{"compound": "a single Mg adatom at a B step (with a triangular microfacet) of Cu(111)", "method": "transition-state theory on r2SCAN+rVV10", "remark": "this method missed its lab check on barriers; the prefactor is assumed, and may be tenfold off", "exchange rate per path for step descent at 25 °C [s⁻¹]": 1.2e+07, "exchange rate per path for step descent at 100 °C [s⁻¹]": 1.4e+08, "exchange rate per path for step descent at 250 °C [s⁻¹]": 2.1e+09, "exchange rate per path for step descent at 400 °C [s⁻¹]": 9.7e+09}
{"compound": "bare GaN(10-10)", "system": "surface N atom (bonded to 3 Ga, and to W of the adsorbate; 0.1 Å above the adsorbate-free surface's top heavy atom) beside intact adsorbed WF6, coverage 1.01 per nm²", "method": "r2SCAN+rVV10", "remark": "partly dissociated, with a bond stretched by over 18%", "shortest N–Ga bond [angstrom]": 1.99, "length of the longest nitrogen–gallium bond [angstrom]": 2.04, "N–W(ads) bond length [angstrom]": 1.93}
{"compound": "a-In–Ga–Zn–O with cation ratio In:Ga:Zn = 1:1:4", "system": "O atom (bonded to 1 In, 1 Ga and 2 Zn; 2.79 Å from the defect) at interstitial H (charge +1; as a hydroxyl; nearest metals Zn at 2.4 Å, Zn at 2.4 Å, Zn at 2.4 Å, Zn at 2.6 Å and In at 2.7 Å)", "method": "LAK on r2SCAN geometries", "remark": "such values missed their lab check; a learned potential made the glass; includes a lasting rearrangement of the glass", "NQCC C_Q for ¹⁷O [MHz]": -3.25}
{"compound": "α-quartz SiO2", "space_group": "P3221", "system": "B on Si's site next to Hf on Si's site, in its lowest form at each charge", "method": "HSE06", "remark": "not checked against measurements", "V_rel (q = -1, E_F = VBM) [Å³]": 8.8, "defect relaxation volume in charge state -1 at E_F = E_CBM [Å³]": -8.1, "slope of defect formation energy vs. (001) biaxial tensile strain, charge state -1, Fermi level at VBM [meV/%]": -43, "lowest slope of formation energy vs. tensile strain among defect orientations, uniaxial stress along [100], charge -1, Fermi level at the valence band maximum [meV/%]": -61, "formation energy change per unit tensile strain under [100] uniaxial stress, highest value over orientations, q = -1, E_F at the valence band maximum [meV/%]": 37}
{"compound": "H at an interstitial site in amorphous In-W oxide (In:W = 14:1 at. ratio)", "system": "site average", "method": "DD-PBE0", "remark": "a learned potential made the glass; leaves out levels buried in the valence band, so may be too shallow", "position of the filled H Kohn–Sham state relative to the CBM at charge -1 [eV]": -2.47}
{"compound": "Ca interface diffusion at the Rh(111) ∥ α-Al2O3(0001) CSL interface (Al-terminated)", "system": "domain-matched at 3:1 surface unit cells, 30° twist, Al2O3 carrying strains of -2.2% and -2.2%", "method": "RPBE", "remark": "the same calculation in r2SCAN missed its lab check; an idealized interface; the cell's two interfaces act on each other across the thin layer", "segregation energy relative to the most stable site in bulk Rh (negative = favourable) [eV]": -2.21}
{"compound": "wurtzite AlN", "space_group": "P63mc", "system": "Zn on Al's site next to a vacancy of N, charge +1, spin 1/2, about Cs symmetry, nucleus: N with 4 Al at 1.84 to 1.92 Å, 1.84 Å from the atom with the most spin, mean of 2 alike", "method": "DD-PBE0 on HSE06 geometries", "isotropic hyperfine parameter A_iso of ¹⁴N [MHz]": 5.05, "¹⁴N dipolar HFCC A_dip (A∥ = A_iso + 2A_dip) [MHz]": 1.28, "¹⁴N nuclear quadrupole coupling constant [MHz]": 0.38, "Voronoi spin population of the atom [electrons]": 0.025}
{"compound": "CdSe", "space_group": "F-43m", "system": "in tension along [100], other stresses relaxed", "method": "r2SCAN", "true axial stress σ_t under 15% tensile strain [GPa]": 5.57, "true axial stress σ_t under 17.5% tensile strain [GPa]": 6.82, "true axial stress σ_t under 20% tensile strain [GPa]": 8.13, "true axial stress σ_t under 22.5% tensile strain [GPa]": 9.47, "true axial stress σ_t under 25% tensile strain [GPa]": 10.8}
{"compound": "the gas-phase ligand exchange Rh(Me-amd)(CO)2 + Al(CH3)3 → Rh(CH3)(CO)2 + Al(Me-amd)(CH3)2", "system": "Me-amd: N,N'-dimethylacetamidinate", "method": "ωB97X-D3(BJ)", "molar entropy of the transition structure for elementary step 1 of 2 on the singlet PES relative to the separated reactants (298 K, 1 bar) [J/(mol K)]": -206.5, "zero-point correction to the barrier measured from the separated reactants for step 1 of 2 on the singlet pathway [kJ mol⁻¹]": 7.8}
{"compound": "first transition state in the aqueous cleavage of the Si-N bond of Si(OSiH3)(NH2)2-NHSiH3 (a cluster model of silicon oxynitride) by HO2⁻ (keeping its O-O bond)", "system": "3 further explicit waters, etchant at 1 mol/L, associative path; at this point: Si-O forms", "method": "B3LYP-D4/C-PCM", "Si-N bond distance (bond to the leaving group) [angstrom]": 1.718, "magnitude of the imaginary wavenumber [cm^-1]": 108, "d(Si–O) of the forming bond [angstrom]": 2.499, "bond angle between the attacking and departing groups [deg]": 81}
{"compound": "SiI3OCH(CH2N(CH3)2)(CH3) adsorbed on Ni/Si-terminated NiSi(111) precovered with 10.4 O per nm²", "system": "1.54 nm² surface supercell", "method": "RPBE//rev-vdW-DF2", "remark": "the same calculation in rev-vdW-DF2 missed its lab check on clean surfaces; the surface itself rearranges; the layer rearranges into a lower form than its reference; an adsorbed state may be short-lived; the layer has a lower arrangement that the search missed; may include a further rebuilding of the surface", "binding energy to the surface (negative if bound) [eV]": -0.53}
{"compound": "Cl at a subsurface interstitial site of the Si/Ti-terminated Ti5Si3(0001) surface", "system": "Cl: 2.1 at./nm², strongest-binding site ≤ 2.15 Å deep", "method": "rev-vdW-DF2", "remark": "run without spin, though it may be magnetic", "largest shift in a host atom's position [angstrom]": 0.19, "strain energy in the host matrix [eV]": 0.44}
{"compound": "HfO2", "space_group": "Pca21", "system": "W incorporated on the Hf sublattice (W_Hf), total magnetization (μB): 0 for q = +2, 1 for q = +1", "method": "r2SCAN", "remark": "such values missed their lab check", "reorganisation energy λ for q = +2, starting at the q = +1 equilibrium geometry [eV]": 0.89, "Huang–Rhys factor in charge state +2, starting from the geometry of charge state +1": 19, "effective vibrational energy ħΩ of the charge +2 state along the +2/+1 configuration coordinate [meV]": 38, "reorganisation energy λ for q = +1, starting at the q = +2 equilibrium geometry [eV]": 0.89, "Huang–Rhys factor in charge state +1, starting from the geometry of charge state +2": 20, "effective vibrational energy ħΩ of the charge +1 state along the +2/+1 configuration coordinate [meV]": 37}
{"compound": "galena (PbS)", "system": "Si incorporated on the Pb sublattice (Si_Pb)", "method": "HSE06 + a hydrogenic model with r2SCAN's band mass", "remark": "spin-orbit coupling matters here, and is left out; this method missed its lab check", "(2+/+) double donor level above the valence band [eV]": 0.80, "(2+/+) double donor level below the conduction band [eV]": 0.00, "(+/0) donor level above the valence band [eV]": 0.80, "(+/0) donor level below the conduction band [eV]": 0.00}
{"compound": "process Br2 + SiH(OSiH3)3 → HBr + SiBr(OSiH3)3 in the aqueous phase", "system": "solutes in molecular (undissociated) form, 1 M in pure water, implicit solvation only", "method": "DLPNO-CCSD(T)/CBS//B3LYP-D4 plus ωB97M-V/SMD solvation", "remark": "checked against only a few measurements", "free-energy change ΔG from reactants to products at 25 °C [kJ mol⁻¹]": -193.7}
{"compound": "Ni", "space_group": "Fm-3m", "system": "interstitial I, ferromagnetic, most stable site, I taken from I2 gas", "method": "PBEsol on rescaled RPBE geometries", "remark": "not checked against measurements; the lowest interstitial has a host atom off its site, which may take a high barrier to reach; in the undisturbed crystal it would dissolve less, bind to vacancies more strongly and perhaps move faster; the small cell strains the interstitial, raising its energy", "solution energy without ZPE correction [eV]": 6.58, "solution energy including RPBE zero-point energy [eV]": 6.60}
{"compound": "polar orthorhombic (Pca21) ZrO2 with V on 6.25% of the cation sites and N on 3.12% of the anion sites", "system": "stress-free, one quasi-random Zr30V2O62N2 cell, single domain, axis 1 the long one and 3 along the polarization as counted from fluorite", "method": "r2SCAN", "remark": "not checked against measurements", "C11 [GPa]": 287, "C22 [GPa]": 367, "C33 [GPa]": 369, "C23 [GPa]": 124, "C13 [GPa]": 86, "C12 [GPa]": 110}
{"compound": "bare zinc-blende ZnS(110)", "system": "C atom (bonded to 3 H and C) of intact adsorbed EtOH, adsorption density 0.82 nm⁻²", "method": "r2SCAN on r2SCAN+rVV10 geometries", "ground-state QTAIM charge of C [e]": 0.05, "Bader atomic charge q(C) in the core-hole final state, hole charge counted [e]": -1.14, "Bader electrons gained by the adsorbate upon core-hole creation (overestimates the charge transfer)": 0.10}
{"compound": "Si(100)-(2×1) with two Cl atoms per dimer, one at each end", "system": "C atom (in C13H17HfO; bonded to 3 H and O) of reacted Hf(MeCp)2Me(OMe) (split into C13H17ClHfO (with Cl from the slab, with no bond to the surface) and CH3 (on Si)), adsorption density 0.42 nm⁻²", "method": "HSE06 ΔSCF on r2SCAN+rVV10 geometries", "remark": "not checked against measurements; other products may be lower", "core-level C 1s binding-energy shift (relative to C bonded to 3 H and O in gaseous Hf(MeCp)2Me(OMe)) [eV]": -0.47}
{"compound": "ZrC", "space_group": "Fm-3m", "system": "tensile loading in the [100] direction, uniaxial stress state", "method": "r2SCAN", "remark": "this method missed its lab check; in r2SCAN an instability sets in before the peak", "tensile σ_ideal (first true-stress peak) [GPa]": 30.7, "normalised ideal strength σ_id/E": 0.072}
{"compound": "gas-phase proton-transfer reaction Co(CH2CHCH2)(CO)3 + H2O2 → Co(OOH)(CO)3 + CH3CHCH2", "method": "ωB97X-D3(BJ)", "entropy of reaction at 298 K and 1 bar [J/(mol K)]": 63.7, "ZPE correction to ΔH_rxn [kJ mol⁻¹]": -11.0}
{"compound": "an O vacancy with added S near the interface of HfO2 on Si(001)", "system": "0.3 Å into the amorphous HfO2 from interface 1, the upper (001) face of Si against HfO2", "method": "HISS", "remark": "one site in one model; a metastable level in HSE06; the same calculation in HSE06 missed its lab check", "thermodynamic charge-state transition energy (+1/0) from the top of the silicon valence band [eV]": 0.35}
{"compound": "Re interstitial in a-Cu50Ta50", "system": "geometry-optimized from the largest cavities, site average", "method": "PBEsol on r2SCAN geometries", "remark": "the same calculation in r2SCAN missed its lab check; a learned potential made the glass; other atoms move most in some hops; single hops understate the barrier to diffusion", "smallest single-jump activation barrier [eV]": 1.32}
{"compound": "β-Si3N4(0001) with surface densities of 6.0 nm⁻² for NH2 and 6.0 nm⁻² for NH", "system": "band of the symmetric N-H stretch of weakly hydrogen-bonded NH2 bonded to Hf and Si (one mode per cell) at the reacting site after the step N-H* + Hf(NMe2)4 → N-Hf(NMe2)3* + HNMe2, 1.5 nm² supercell", "method": "PBEsol", "remark": "not checked against measurements; the product may have lower forms", "integrated IR absorption intensity per cell, polarised along the surface normal [km/mol]": 0.0}